r2SCAN gives the (103) face of Co1 La1 Mn1 Si2 (space group I-4m2) (top layer a half layer of Mn, then Si) a work function of 3.51 eV.